Simulation summary

- (010) Bi₅Sb₇ surface [Cm], 19.9 Å slab: BEEF-vdW (remark: doubtful: it includes the strain energy of another functional's geometry) E_surf 0.5 J m⁻²
- Ca₂Pt₃Sn [R-3m], Fe substituting for Pt (FePt), 1/12 substitution: hybrid DFT (HSE06) average DOS within approximately ±0.4 eV of the Fermi level 0.361 states/eV per atom, near-EF spin polarization -6.29 %, net spin magnetic moment per cell 3.057 Bohr magnetons, maximum atom-resolved spin moment 3.252 Bohr magnetons